orthorhombic MoWNb₂ in Pmmm, #47 / LDA / DOS within ~0.2 eV of EF: 0.593 states/eV per atom / Fermi velocity averaged over the Fermi surface: 7.597 10⁵ m/s
V2GaN in R-3m / HSE06 / DOS within ~0.2 eV of EF: 0.640 states/eV per atom / Fermi velocity averaged over the Fermi surface: 4.397 10⁵ m/s
LaCaCu2Ga2 in P-3m1, on the lattice of SrCaCu2Ga2 / r2SCAN+D3(BJ)+SOC / DOS within ~0.2 eV of EF: 0.806 states/eV per atom
cubic AlZr₃C in Pm3̄m, #221, in the unit cell of Ti₃AlC / r2SCAN / DOS within ~0.2 eV of EF: 0.298 states/eV per atom
cubic GaAu₂Mn in Fm3̄m, #225 / HISS / DOS within ~0.2 eV of EF: 0.245 states/eV per atom / spin polarization ratio near the Fermi energy: -15.90 % / maximum local spin moment: 4.574 μB
FeAuNi in I4mm / r2SCAN+SOC / DOS within ~0.2 eV of EF: 0.812 states/eV per atom / maximum local spin moment: 3.130 μB / largest absolute orbital contribution to an atom's magnetic moment: 0.057 μB
Ge2SSe2Te in P3m1 / LAK / DOS within ~0.2 eV of EF: 0.377 states/eV per atom
MgScGa in P63/mmc / PBEsol / DOS within ~0.2 eV of EF: 0.241 states/eV per atom